{"formula": "AgCdInS3", "sg": "Cm", "case": "(010) surface", "xc": "r2SCAN", "VBM depth below vacuum [eV]": 5.95}
{"formula": "(110) chalcopyrite lithium aluminum ditelluride surface", "xc": "r2SCAN+rVV10", "VBM depth below vacuum [eV]": 5.96}
{"formula": "Sr3TaAs3O", "sg": "Pnma", "case": "(001) surface", "xc": "r2SCAN", "VBM depth below vacuum [eV]": 3.96}
{"formula": "Cd3Ga2Te6", "sg": "C2", "case": "(20-1) surface", "xc": "r2SCAN", "VBM depth below vacuum [eV]": 5.10}
{"formula": "(001) HfTe4 surface", "sg": "P21/m, monoclinic", "xc": "r2SCAN", "VBM depth below vacuum [eV]": 4.60}
{"formula": "(110) bismuth silicon oxide surface", "sg": "I23, cubic", "xc": "r2SCAN", "VBM depth below vacuum [eV]": 5.56}
{"formula": "(110) Ca3Ga2Sn2GeO12 surface", "sg": "I41/acd, tetragonal", "xc": "r2SCAN", "VBM depth below vacuum [eV]": 6.51}
{"formula": "(110) SnSi2O6 surface", "sg": "C2/c, monoclinic", "xc": "r2SCAN", "VBM depth below vacuum [eV]": 7.58}
{"formula": "(100) SrAg2GeS4 surface", "sg": "I-42m, tetragonal", "xc": "r2SCAN", "VBM depth below vacuum [eV]": 5.38}
{"formula": "(11-2) TlBa2NbO6 surface", "sg": "C2/m, monoclinic", "xc": "r2SCAN", "VBM depth below vacuum [eV]": 5.40}
{"formula": "(001) Ag2HgSiSe4 surface", "sg": "I-42m, tetragonal", "xc": "r2SCAN", "VBM depth below vacuum [eV]": 5.10}
{"formula": "(001) Dion–Jacobson rubidium lanthanum tantalate surface", "xc": "r2SCAN", "VBM depth below vacuum [eV]": 4.72}